crystal & symmetry & method & remark & energy of mixing from ZrTaSi and TiTaSi in the P4/nmm structure [meV/atom] \\
\hline
Ta2TiZrSi2 & P4mm & optB88-vdW & doubtful: it includes the strain energy of another functional's geometry & 13.57 \\